Simulation summary

| crystal | case | theory | remark | result |
|---|---|---|---|---|
| CF3 adsorbed on α-quartz SiO2(0001) with 9.7 geminal silanols per nm² | coverage 0.70 per nm², intact | r²SCAN+rVV10 | - | shortest nonbonded distance from adsorbate F to surface Si 3.23 Å; largest change in C-F bond length on adsorption 0.008 Å |
| SiF₄ on an unpassivated Si₀.₅Ge₀.₅(100) film surface, buckled dimers, primitive (2×2) reconstruction | adsorbed as the whole molecule, 0.82 per square nanometre | r²SCAN+rVV10 | one random arrangement of the alloy; at best metastable, as a reacted form is lower in r2SCAN+rVV10 | shortest nonbonded distance from adsorbate F to surface Si 3.27 Å; largest change in Si-F bond length on adsorption 0.006 Å |